DFT results

crystal	symmetry	case	method	remark	result
elementary step Rh(CH$_2$CHCH$_2$)(CO)$_2$* + * → Rh(CH$_2$CHCH)(CO)$_2$* + H* on Rh(211)	-	-	harmonic transition-state theory on optB88-vdW//rev-vdW-DF2	the same calculation in rev-vdW-DF2 missed its lab check on barriers	log10 of the forward rate coefficient in s⁻¹ at 200 °C 9.3; log10 of the forward rate coefficient in s⁻¹ at 300 °C 9.9; log10 of the forward rate coefficient in s⁻¹ at 400 °C 10.4; log10 of the reverse rate constant in s⁻¹ at 300 °C, per site at unit coverages 8.4; log10 of the reactive sticking probability at 300 °C 0.0
Al$_7$BN$_8$	Cm	La on the B site, alloy with an ordered atomic arrangement	DD-RSH-CAM	the carriers may be the host's own	PL FWHM (300 K, electron capture, initial charge +1) 0.63 eV
Ag$_8$Ca$_3$	Im$\bar{3}$m	at the r2SCAN equilibrium geometry	LAK	-	ρλ at constant λ 19.5 ×10⁻¹⁶ Ω m²
single gas-phase pair of neutral H and Pd atoms	-	lowest-lying state found, measured from the free-atom dissociation limit	scalar-relativistic ωB97M-V	not checked against measurements	interaction energy at a separation of 0.25 Å 603.2 eV; interaction energy at a separation of 0.3 Å 413.2 eV; interaction energy at a separation of 0.35 Å 289.3 eV; interaction energy at a separation of 0.4 Å 204.7 eV; interaction energy at a separation of 0.45 Å 146.2 eV; interaction energy at a separation of 0.5 Å 105.3 eV
cyclo[CH(CH$_2$CH$_3$)CH$_2$CH$_2$CH$_2$CH$_2$CH$_2$](ads) on Ru(10$\bar{1}$1)	-	-	rev-vdW-DF2	this method missed its lab check	energy of adsorption (negative = exothermic) -0.98 eV; formation energy relative to CH$_4$(g) and H$_2$(g) 4.02 eV
bare TiN(100)	-	WCl5 adsorbed on a full inhibitor layer of aniline (bound by aniline → C6H6N* + ½ H2; 4.5 per nm²), 1.78 nm² cell, gas at 10 Pa	transition-state theory on r2SCAN+rVV10	not checked against measurements; its electronic state is in doubt; the adsorbed precursor is ionized, so this holds only at about one per cell; with estimated vibrations	log10(θ) at adsorption-desorption equilibrium for the intact molecule, 400 °C, reactions ignored -7.9
amorphous In-Ga-Zn oxide (In:Ga:Zn = 2:2:1)	-	O atom (bonded to 1 In and 2 Ga; 3.32 Å from the defect) at interstitial H (charge +1; as a hydroxyl; nearest metals In at 2.4 Å, In at 2.6 Å, Ga at 2.7 Å, In at 3.1 Å and In at 3.3 Å)	HSE06 on r2SCAN geometries	such values missed their lab check; a learned potential made the glass; includes a lasting rearrangement of the glass	C_Q(¹⁷O) 4.16 MHz
diamond cubic Si	Fd-3m	interstitial Cu, charge +1	PBEsol (partly with r2SCAN force constants) + T-matrix	not checked against measurements	ν$_{res}$ for phonon scattering 1.8 THz
amorphous Ga-Zn oxide (Ga:Zn = 1:1)	-	O atom (neighbours Ga at 1.91 Å (which has 4 O), Zn at 1.96 Å (3 O), Zn at 2.07 Å (4 O), Zn at 2.14 Å (4 O); 3.06 Å from the defect) at an O vacancy holding one H (charge -1; as H on metal; the missing O was bonded to 1 Ga and 3 Zn; nearest metals Ga at 1.5 Å, Zn at 1.7 Å, Zn at 1.8 Å, Zn at 2.0 Å and Ga at 3.3 Å)	r2SCAN ΔSCF	not checked against measurements; a learned potential made the glass; metals trap two of the electrons, and in HSE06 such forms are almost never as stable as charge +1; without the cell's charged background, about 0.2 eV higher per unit of positive charge	ΔBE(O 1s) relative to the O mean in the defect-free film 0.35 eV
amorphous Al2O3	-	one N2 molecule, at one cell's bottleneck, centred 0.73 Å from the nearest atom of the undisturbed glass, closest contact N to O 1.95 Å	r2SCAN+rVV10	a learned potential made the glass; bonds of the glass change; for the intact gas, which may also react with the glass; the gas is partly an ion, which semilocal DFT favours; one of the path's saddles is unconfirmed, so the barrier may be too low; a lower path may be missing	hop length 0.9 Å; largest net atomic displacement in the glass network on barrier crossing 1.0 Å; E$_{TS}$ − E(shallower site) for that single hop at coarser settings 0.04 eV; barrier height of that single hop above the lower of its two minima, at coarser numerical settings 0.99 eV
reaction SiN(C(CH3)(NCH3))(CH3)* → Me-amd* + Si* on Ni/Si-terminated NiSi(111)	-	Me-amd: N,N'-dimethylacetamidinate	optB88-vdW//rev-vdW-DF2	not checked against measurements	energy change of the surface reaction, each species adsorbed on its own -0.32 eV
PdSi	Pnma	interstitial Pd, in an open site, not as a dumbbell, lowest such form found	r2SCAN + dilute-defect thermodynamics with r2SCAN vibrations	not checked against measurements	log10 of the equilibrium defect concentration per lattice site at 400 °C in the stoichiometric crystal -13.0; log10 of the equilibrium defect site fraction (per lattice site) at 400 °C, 0.2 at.% Pd excess -9.0; log10 of the equilibrium defect site fraction (per lattice site) at 400 °C, 0.2 at.% Si excess -16.4